{"formula": "LiCoTiSe3", "sg": "P21/m, monoclinic", "xc": "HSE06", "theoretical Eg^dir [eV]": 0.85}
{"formula": "BaP2TeS8", "sg": "R-3, rhombohedral", "xc": "r2SCAN", "theoretical Eg^dir [eV]": 1.54, "theoretical band gap in the presence of spin-orbit coupling [eV]": 1.31}
{"formula": "ScRhIr2B2", "sg": "Cmmm", "xc": "r2SCAN", "unscreened plasma frequency [eV]": 3.82, "Fermi-surface rms average of vF [×10⁵ m/s]": 5.58, "ρλ [×10⁻¹⁶ Ω m²]": 20.4, "ωp,min [eV]": 3.60, "largest intraband plasma frequency [eV]": 4.16, "ρ × λ (best axis) [×10⁻¹⁶ Ω m²]": 15.0}
{"formula": "Ba2RhPt3Sn4", "sg": "P-4m2, tetragonal", "xc": "r2SCAN", "reflectivity at 450 nm [%]": 46, "reflectivity at 550 nm [%]": 55, "reflectivity at 633 nm [%]": 61, "reflectivity at 650 nm [%]": 62}
{"formula": "Ca2Pt2InSn3", "sg": "Cm, monoclinic", "xc": "r2SCAN", "PDOS(EF) of calcium 3d orbitals per eV per atom of Ca": 0.26, "PDOS(EF) of platinum 5d orbitals per eV per atom of Pt": 0.19, "PDOS(EF) of indium 5s orbitals per eV per atom of In": 0.10, "PDOS(EF) of indium 5p orbitals per eV per atom of In": 0.26, "PDOS(EF) of tin 5s orbitals per eV per atom of Sn": 0.082, "PDOS(EF) of tin 5p orbitals per eV per atom of Sn": 0.29}
{"formula": "Ba3Mg2", "sg": "P-3m1, trigonal", "xc": "r2SCAN", "real part ε1 of the complex permittivity for 633 nm light": -0.29, "ε2 at 633 nm": 8.7}
{"formula": "Fe5As4", "sg": "I4/m", "xc": "r2SCAN", "μ0M [T]": 1.00, "spin polarization ratio at the Fermi level [%]": 12}
{"formula": "Rb2Na3Br5", "sg": "C2/m, monoclinic", "xc": "r2SCAN+rVV10", "atomic volume [Å³ per atom]": 31.7}
{"formula": "RbHgRhCl6", "sg": "P312", "xc": "r2SCAN+rVV10", "mean Bader charge on rubidium atoms [e]": 0.89, "mean Bader charge on mercury atoms [e]": 0.93, "mean Bader charge on rhodium atoms [e]": 1.05, "mean Bader charge on chlorine atoms [e]": -0.48}
{"formula": "TiAl2Ge", "sg": "I4/mmm, tetragonal", "xc": "r2SCAN", "absorptive part of the interband relative permittivity at 0.5 eV": 10, "absorptive part of the interband relative permittivity at 0.75 eV": 13, "absorptive part of the interband relative permittivity at 1 eV": 29, "absorptive part of the interband relative permittivity at 1.25 eV": 45, "absorptive part of the interband relative permittivity at 1.5 eV": 32, "absorptive part of the interband relative permittivity at 2 eV": 35}
{"formula": "C6H4Cl2N2NiS", "sg": "Pmma, orthorhombic", "xc": "HSE06", "theoretical electronic band gap [eV]": 2.17}
{"formula": "Ca3PtN", "sg": "Pnma, orthorhombic", "xc": "r2SCAN", "unscreened plasma frequency [eV]": 2.82, "Fermi-surface rms average of vF [×10⁵ m/s]": 3.44, "ρλ [×10⁻¹⁶ Ω m²]": 23.6, "ωp,min [eV]": 2.77, "largest intraband plasma frequency [eV]": 2.91, "ρ × λ (best axis) [×10⁻¹⁶ Ω m²]": 21.3}